DFT results

1. the gas-phase dissociation InMeBr2 → InBr2 + CH3: B2GP-PLYP-D3(BJ)//ωB97X-D3(BJ) (remark: not checked against measurements) BDE(0 K) 2.52 eV
2. the gas-phase dissociation TiCl2(NH2) → TiCl2 + NH2: PBE0-D3(BJ)//ωB97X-D3(BJ) (remark: not checked against measurements) BDE(0 K) 3.80 eV
3. the gas-phase dissociation OsOCl → OsO + Cl: CCSD(T)//ωB97X-D3(BJ) (remark: not checked against measurements; some of this molecule's thresholds have a large triples correction; a ground state's spin is unsure; lacks the spin-orbit correction) BDE(0 K) 4.40 eV
4. gas-phase ZrF3(NH2) fragmenting into ZrF2(NH2) and atomic fluorine: PBE0-D3(BJ)//ωB97X-D3(BJ) (remark: not checked against measurements) BDE(0 K) 6.52 eV
5. gas-phase InFCl fragmenting into InF and atomic chlorine: B2GP-PLYP-D3(BJ)//ωB97X-D3(BJ) (remark: not checked against measurements) BDE(0 K) 1.63 eV
6. the gas-phase dissociation SiMe(OMe) → Si(OMe) + CH3: PBE0-D3(BJ)//ωB97X-D3(BJ) (remark: not checked against measurements) BDE(0 K) 3.06 eV
7. bond scission in a free TaCl5(C2H4) molecule to form TaCl5 and C2H4: PBE0-D3(BJ)//ωB97X-D3(BJ) (remark: not checked against measurements) BDE(0 K) 0.31 eV
8. gas-phase dissociation SnCl3(StBu) → SnCl3 + StBu: B2GP-PLYP-D3(BJ)//ωB97X-D3(BJ) (remark: not checked against measurements) BDE(0 K) 2.88 eV
9. gas-phase dissociation SnF4(OMe2) → SnF4 + Me2O: B2GP-PLYP-D3(BJ)//ωB97X-D3(BJ) (remark: not checked against measurements) BDE(0 K) 0.94 eV
10. gas-phase OsI4 fragmenting into OsI3 and atomic iodine: r2SCAN-D4//ωB97X-D3(BJ) (remark: not checked against measurements) BDE(0 K) 2.31 eV
11. gas-phase dissociation BMe2(PH3) → BMe2 + PH3: PBE0-D3(BJ)//ωB97X-D3(BJ) (remark: not checked against measurements) BDE(0 K) 1.07 eV
12. gas-phase dissociation 4-NCC6H4NH2 → C6H6N (SMILES Nc1cc[c]cc1) + CN, parent molecule: 4-aminobenzonitrile: ωB97M-V//ωB97X-D3(BJ) (remark: not checked against measurements) BDE(0 K) 6.20 eV
13. gas-phase dissociation ZrF(NMe2) → ZrF + NMe2: B2GP-PLYP-D3(BJ)//ωB97X-D3(BJ) (remark: not checked against measurements; a ground state's spin is unsure; spin-contaminated) BDE(0 K) 3.91 eV
14. gas-phase dissociation SiMeCl → SiCl + CH3: ωB97M-V//ωB97X-D3(BJ) (remark: not checked against measurements) BDE(0 K) 3.20 eV
15. gas-phase GeH3(OH) fragmenting into GeH2(OH) and atomic hydrogen: PBE0-D3(BJ)//ωB97X-D3(BJ) (remark: not checked against measurements) BDE(0 K) 3.37 eV
16. gas-phase FeF2(CO) fragmenting into FeF(CO) and atomic fluorine: CCSD(T)//ωB97X-D3(BJ) (remark: not checked against measurements) BDE(0 K) 5.01 eV